Relaxed structures from a DFT study of La on Ca's site next to interstitial H in CaF2 (Fm-3m)

They can include metastable forms, forms that only their symmetry keeps from distorting, and reference structures, such as a clean host or a free molecule. Many lattices were held, and may come from another functional. Learned potentials proposed many of the starting structures, and made any amorphous part.

A supercell with the defect (23 Ca, 48 F, 1 H and 1 La atoms), relaxed in r2SCAN:
73
Lattice="2.7193 5.4386 8.1578 -5.4386 -2.7193 8.1578 10.8771 -2.7193 2.7193" pbc="T T T"
Ca 2.702 -0.005 2.73
F -1.345 -1.355 4.074
F 1.374 -1.35 4.106
F 4.078 -1.358 4.081
F 6.796 -1.378 4.086
F 9.524 -1.381 4.08
F 1.358 1.366 4.053
F 4.095 1.357 4.061
Ca 5.426 0.004 5.431
Ca 2.793 2.737 5.367
Ca 8.166 -2.705 5.466
Ca 0.001 -0.032 5.505
F -1.41 -1.42 6.745
F 1.503 1.403 6.654
F 1.413 -1.421 6.758
F 4.089 -1.361 6.803
F 6.787 -1.356 6.788
F 9.515 -1.359 6.779
F 4.101 1.36 6.797
F 6.781 1.371 6.773
Ca 8.09 0.027 8.091
Ca -5.412 -2.7 8.154
Ca -0.007 -2.662 8.155
Ca 5.44 -2.71 8.178
Ca -2.668 -0.038 8.155
Ca 2.681 -0.044 8.158
H 0.002 0.249 8.156
La 0.006 2.546 8.157
Ca 5.434 2.721 8.158
F 9.38 -1.31 9.376
F 1.352 -4.097 9.521
F 4.077 -4.095 9.522
F 6.797 -4.078 9.514
F -4.084 -1.358 9.501
F 4.078 -1.369 9.521
F 6.779 -1.363 9.519
F 4.11 1.352 9.519
F 6.809 1.362 9.511
F 9.502 1.354 9.507
F 12.251 1.36 9.505
F 1.375 4.071 9.531
F 4.075 4.082 9.526
F 6.789 4.071 9.52
F -1.411 -1.42 9.562
F 1.413 -1.436 9.561
F -1.503 1.405 9.645
F 1.511 1.402 9.649
Ca 0.019 -0.049 10.801
Ca 2.73 -2.743 10.896
Ca 5.441 -0.018 10.871
Ca 2.793 2.735 10.947
Ca 8.133 2.746 10.869
F 1.356 -1.369 12.234
F 4.067 -1.37 12.241
F 6.774 -1.36 12.242
F -1.336 1.368 12.222
F 1.368 1.351 12.25
F 6.807 1.363 12.236
F 9.511 1.36 12.249
F 4.107 1.354 12.252
Ca 5.439 -2.725 13.594
Ca 2.71 0.006 13.592
Ca 0 2.698 13.577
Ca 5.457 2.711 13.601
Ca 8.091 0.028 13.651
F 4.072 -1.355 14.956
F 6.786 -1.349 14.973
F -1.364 1.363 14.952
F 1.36 1.354 14.967
F 4.069 1.352 14.958
F 6.78 1.376 14.983
F 9.507 1.367 14.957
Ca 5.413 0.024 16.308

A supercell with the defect (23 Ca, 48 F, 1 H and 1 La atoms), relaxed in HSE06:
73
Lattice="2.7193 5.4386 8.1578 -5.4386 -2.7193 8.1578 10.8771 -2.7193 2.7193" pbc="T T T"
Ca 2.701 -0.005 2.73
F -1.347 -1.357 4.073
F 4.077 -1.358 4.08
F 6.798 -1.377 4.086
F 9.524 -1.383 4.079
F 1.374 -1.349 4.105
F 1.358 1.364 4.053
F 4.095 1.361 4.061
Ca 5.425 0.006 5.431
Ca 2.793 2.737 5.368
Ca 8.168 -2.707 5.465
Ca 0.001 -0.032 5.505
F -1.41 -1.418 6.742
F 1.496 1.412 6.659
F 1.412 -1.42 6.754
F 4.09 -1.359 6.803
F 6.787 -1.358 6.788
F 9.518 -1.361 6.78
F 4.096 1.358 6.798
F 6.781 1.37 6.776
Ca 8.092 0.025 8.093
Ca -5.412 -2.701 8.154
Ca -0.009 -2.659 8.154
Ca 5.441 -2.71 8.178
Ca -2.667 -0.039 8.154
Ca 2.676 -0.043 8.158
H 0.007 0.245 8.162
La 0.006 2.546 8.158
Ca 5.432 2.72 8.158
F 9.386 -1.306 9.382
F 1.35 -4.1 9.52
F 4.078 -4.097 9.522
F 6.796 -4.081 9.513
F -4.082 -1.358 9.5
F 4.077 -1.371 9.52
F 6.782 -1.363 9.52
F 4.111 1.355 9.52
F 6.81 1.362 9.511
F 9.511 1.351 9.513
F 12.245 1.355 9.512
F 1.372 4.07 9.526
F 4.072 4.083 9.525
F 6.789 4.073 9.52
F -1.413 -1.42 9.561
F 1.414 -1.435 9.561
F -1.498 1.414 9.639
F 1.507 1.411 9.648
Ca 0.018 -0.048 10.797
Ca 2.73 -2.743 10.896
Ca 5.441 -0.018 10.871
Ca 2.792 2.737 10.946
Ca 8.134 2.746 10.869
F 1.354 -1.368 12.234
F 4.068 -1.369 12.242
F 6.773 -1.362 12.243
F -1.337 1.367 12.221
F 6.81 1.363 12.237
F 9.516 1.355 12.245
F 1.369 1.353 12.25
F 4.105 1.355 12.252
Ca 5.44 -2.728 13.595
Ca 2.708 0.007 13.592
Ca 0 2.697 13.576
Ca 5.456 2.712 13.6
Ca 8.094 0.027 13.651
F 4.071 -1.358 14.958
F 6.79 -1.348 14.975
F -1.365 1.362 14.951
F 1.356 1.352 14.967
F 4.069 1.353 14.959
F 6.78 1.375 14.981
F 9.509 1.367 14.955
Ca 5.413 0.023 16.309

A supercell with the defect (23 Ca, 48 F, 1 H and 1 La atoms), relaxed in PBEsol:
73
Lattice="2.7193 5.4386 8.1578 -5.4386 -2.7193 8.1578 10.8771 -2.7193 2.7193" pbc="T T T"
Ca 2.7 -0.006 2.731
F -1.347 -1.356 4.074
F 1.374 -1.35 4.107
F 4.078 -1.359 4.081
F 6.799 -1.376 4.085
F 9.525 -1.382 4.08
F 1.357 1.364 4.054
F 4.095 1.36 4.061
Ca 5.425 0.006 5.431
Ca 2.793 2.737 5.367
Ca 8.168 -2.704 5.467
Ca 0.001 -0.033 5.512
F -1.411 -1.42 6.741
F 1.493 1.413 6.663
F 1.413 -1.422 6.756
F 4.089 -1.36 6.804
F 6.787 -1.356 6.788
F 9.515 -1.359 6.781
F 4.096 1.357 6.797
F 6.781 1.37 6.775
Ca 8.092 0.026 8.092
Ca -5.411 -2.698 8.153
Ca -0.008 -2.659 8.154
Ca 5.441 -2.709 8.179
Ca -2.663 -0.04 8.154
Ca 2.674 -0.045 8.159
H 0.004 0.233 8.16
La 0.005 2.555 8.158
Ca 5.432 2.719 8.158
F 9.388 -1.305 9.386
F 1.35 -4.099 9.52
F 4.079 -4.094 9.522
F 6.796 -4.08 9.513
F -4.081 -1.357 9.5
F 4.078 -1.37 9.52
F 6.782 -1.363 9.518
F 4.109 1.353 9.521
F 6.809 1.361 9.511
F 9.509 1.354 9.511
F 12.244 1.358 9.511
F 1.372 4.071 9.527
F 4.073 4.082 9.526
F 6.79 4.071 9.521
F -1.413 -1.424 9.562
F 1.416 -1.436 9.563
F -1.496 1.414 9.636
F 1.502 1.41 9.644
Ca 0.018 -0.05 10.793
Ca 2.731 -2.743 10.898
Ca 5.441 -0.02 10.87
Ca 2.792 2.736 10.947
Ca 8.134 2.747 10.868
F 1.354 -1.369 12.233
F 4.068 -1.369 12.241
F 6.774 -1.362 12.242
F -1.339 1.366 12.219
F 1.37 1.352 12.249
F 6.81 1.363 12.237
F 9.515 1.357 12.245
F 4.105 1.353 12.252
Ca 5.44 -2.727 13.595
Ca 2.708 0.006 13.592
Ca 8.092 0.028 13.65
Ca 0 2.695 13.574
Ca 5.458 2.71 13.6
F 4.071 -1.357 14.958
F 6.789 -1.347 14.973
F -1.365 1.362 14.951
F 1.358 1.351 14.967
F 4.07 1.353 14.958
F 6.779 1.375 14.981
F 9.508 1.369 14.954
Ca 5.412 0.026 16.307

A supercell with the defect (23 Ca, 48 F, 1 H and 1 La atoms), relaxed in RPBE:
73
Lattice="2.7193 5.4386 8.1578 -5.4386 -2.7193 8.1578 10.8771 -2.7193 2.7193" pbc="T T T"
Ca 2.7 -0.005 2.731
F -1.347 -1.356 4.073
F 4.078 -1.359 4.081
F 6.798 -1.377 4.086
F 9.524 -1.383 4.08
F 1.376 -1.347 4.109
F 1.355 1.365 4.054
F 4.096 1.36 4.061
Ca 5.425 0.005 5.43
Ca 2.794 2.74 5.366
Ca 8.167 -2.707 5.465
Ca 0.001 -0.029 5.509
F -1.409 -1.418 6.743
F 1.5 1.404 6.658
F 1.411 -1.422 6.759
F 4.091 -1.358 6.804
F 6.786 -1.358 6.787
F 9.518 -1.359 6.78
F 4.097 1.357 6.8
F 6.78 1.373 6.773
Ca 8.09 0.028 8.09
Ca -5.414 -2.701 8.153
Ca -0.007 -2.662 8.154
Ca 5.44 -2.709 8.179
Ca -2.666 -0.037 8.154
Ca 2.678 -0.042 8.159
H 0.005 0.248 8.16
La 0.006 2.543 8.158
Ca 5.433 2.72 8.159
F 9.383 -1.311 9.38
F 1.349 -4.099 9.52
F 4.077 -4.095 9.522
F 6.796 -4.079 9.512
F -4.082 -1.356 9.5
F 4.077 -1.37 9.522
F 6.782 -1.363 9.52
F 4.111 1.354 9.52
F 6.809 1.361 9.512
F 9.507 1.353 9.51
F 12.246 1.357 9.508
F 1.374 4.07 9.528
F 4.073 4.082 9.525
F 6.79 4.072 9.52
F -1.411 -1.421 9.559
F 1.414 -1.435 9.56
F -1.501 1.406 9.64
F 1.509 1.403 9.649
Ca 0.019 -0.048 10.794
Ca 2.731 -2.744 10.898
Ca 5.441 -0.018 10.871
Ca 2.794 2.738 10.949
Ca 8.136 2.744 10.869
F 1.355 -1.369 12.233
F 4.067 -1.369 12.242
F 6.773 -1.362 12.241
F -1.335 1.368 12.217
F 1.368 1.352 12.25
F 6.81 1.363 12.236
F 9.513 1.357 12.246
F 4.107 1.353 12.253
Ca 5.439 -2.726 13.594
Ca 2.709 0.007 13.591
Ca -0.001 2.697 13.575
Ca 5.458 2.71 13.601
Ca 8.091 0.03 13.651
F 4.072 -1.357 14.957
F 6.787 -1.347 14.974
F -1.365 1.363 14.952
F 1.358 1.352 14.968
F 4.068 1.352 14.959
F 6.779 1.377 14.984
F 9.508 1.369 14.955
Ca 5.412 0.023 16.31
